With DFT (r2SCAN), we obtain for SrScAgTe₃ in Cmcm a strong-absorption onset (α = 10 μm⁻¹) of 1.795 eV, a 589 nm reflectivity of 35.11 %, an index of refraction at 589 nm of 3.698, an imaginary part of the refractive index at 589 nm of 0.851, an index of refraction at 193 nm of 1.653 and an imaginary part of the refractive index at 193 nm of 2.015. With r²SCAN+rVV10, we obtain for Heusler TiFe₂Sn a strong-absorption onset (α = 10 μm⁻¹) of 1.092 eV, a 589 nm reflectivity of 60.38 %, an index of refraction at 589 nm of 5.510, an imaginary part of the refractive index at 589 nm of 3.640, an index of refraction at 193 nm of 1.674 and an imaginary part of the refractive index at 193 nm of 1.806. Calculations on Sn₂BiSbSe₆ in R3 with r²SCAN0 yield a strong-absorption onset (α = 10 μm⁻¹) of 1.972 eV, a 589 nm reflectivity of 34.54 %, an index of refraction at 589 nm of 3.759, an imaginary part of the refractive index at 589 nm of 0.569, an index of refraction at 193 nm of 1.433 and an imaginary part of the refractive index at 193 nm of 2.551. With DD-RSH-CAM, we obtain for Sr3Nb2O8 in R-3m a strong-absorption onset (α = 10 μm⁻¹) of 7.943 eV, a 589 nm reflectivity of 8.432 %, an index of refraction at 589 nm of 1.818, an imaginary part of the refractive index at 589 nm of 0.000, an index of refraction at 193 nm of 2.108 and an imaginary part of the refractive index at 193 nm of 0.000. With hybrid DFT (HSE06), we obtain for ordered K₀.₅Na₀.₂₅Li₀.₂₅AgI₂ in P222 a strong-absorption onset (α = 10 μm⁻¹) of 3.942 eV, a 589 nm reflectivity of 11.64 %, an index of refraction at 589 nm of 2.036, an imaginary part of the refractive index at 589 nm of 0.000, an index of refraction at 193 nm of 2.162 and an imaginary part of the refractive index at 193 nm of 0.898. With DFT (PBEsol), we obtain for CsOsF₆ (cesium hexafluoroosmate(V)) in R3̄m a strong-absorption onset (α = 10 μm⁻¹) of 4.441 eV, a 589 nm reflectivity of 6.050 %, an index of refraction at 589 nm of 1.652, an imaginary part of the refractive index at 589 nm of 0.000 and an imaginary part of the refractive index at 193 nm of 0.005. With DFT (PBEsol), we obtain for Ca₂MgV₂O₈ in R3̄m a strong-absorption onset (α = 10 μm⁻¹) of 3.672 eV, a 589 nm reflectivity of 15.96 %, an index of refraction at 589 nm of 2.330, an imaginary part of the refractive index at 589 nm of 0.000, an index of refraction at 193 nm of 2.256 and an imaginary part of the refractive index at 193 nm of 1.172. With WC, we obtain for Ga₂Al₂BP₅ in Cm a strong-absorption onset (α = 10 μm⁻¹) of 2.953 eV, a 589 nm reflectivity of 32.58 %, an index of refraction at 589 nm of 3.659, an imaginary part of the refractive index at 589 nm of 0.062, an index of refraction at 193 nm of 1.285 and an imaginary part of the refractive index at 193 nm of 2.851. Calculations on Cd5BeS3Te3 in Cm with DFT (PBEsol) yield a strong-absorption onset (α = 10 μm⁻¹) of 2.484 eV, a 589 nm reflectivity of 26.99 %, an index of refraction at 589 nm of 3.138, an imaginary part of the refractive index at 589 nm of 0.265, an index of refraction at 193 nm of 1.677 and an imaginary part of the refractive index at 193 nm of 2.184. With DFT (r2SCAN), we obtain for Cs₂Na₄CuAgO₄ in Cmmm a strong-absorption onset (α = 10 μm⁻¹) of 3.506 eV, a 589 nm reflectivity of 12.82 %, an index of refraction at 589 nm of 2.116, an imaginary part of the refractive index at 589 nm of 0.000, an index of refraction at 193 nm of 1.392 and an imaginary part of the refractive index at 193 nm of 1.274. With DFT (r2SCAN), we obtain for Sr₃Al₃SiGeNbO₁₄ in P3 a strong-absorption onset (α = 10 μm⁻¹) of 4.529 eV, a 589 nm reflectivity of 8.821 %, an index of refraction at 589 nm of 1.845, an imaginary part of the refractive index at 589 nm of 0.000, an index of refraction at 193 nm of 1.952 and an imaginary part of the refractive index at 193 nm of 0.487. With revTPSS, we obtain for Na2AgAsS4 in Pmn21 a strong-absorption onset (α = 10 μm⁻¹) of 2.281 eV, a 589 nm reflectivity of 22.76 %, an index of refraction at 589 nm of 2.821, an index of refraction at 193 nm of 2.459 and an imaginary part of the refractive index at 193 nm of 0.947. With hybrid DFT (HSE06), we obtain for AuCuS₄ in P2/c a strong-absorption onset (α = 10 μm⁻¹) of 1.481 eV, a 589 nm reflectivity of 39.58 %, an index of refraction at 589 nm of 3.123, an imaginary part of the refractive index at 589 nm of 1.918, an index of refraction at 193 nm of 2.086 and an imaginary part of the refractive index at 193 nm of 1.355. With BEEF-vdW, we obtain for Ag₂CuVTe₄ in P4̄2m a strong-absorption onset (α = 10 μm⁻¹) of 1.176 eV, a 589 nm reflectivity of 32.58 %, an index of refraction at 589 nm of 2.721, an imaginary part of the refractive index at 589 nm of 1.516, an index of refraction at 193 nm of 1.824 and an imaginary part of the refractive index at 193 nm of 1.868. With HSE06+D3(BJ), we obtain for SbAsSSe2 in Cm a strong-absorption onset (α = 10 μm⁻¹) of 1.520 eV, a 589 nm reflectivity of 51.83 %, an index of refraction at 589 nm of 5.336, an imaginary part of the refractive index at 589 nm of 2.040, an index of refraction at 193 nm of 0.957 and an imaginary part of the refractive index at 193 nm of 1.835. With r²SCAN+rVV10, we obtain for Mg₂SbAsSe₆ in R3 a strong-absorption onset (α = 10 μm⁻¹) of 1.996 eV, a 589 nm reflectivity of 32.89 %, an index of refraction at 589 nm of 3.570, an imaginary part of the refractive index at 589 nm of 0.627, an index of refraction at 193 nm of 2.299 and an imaginary part of the refractive index at 193 nm of 1.881.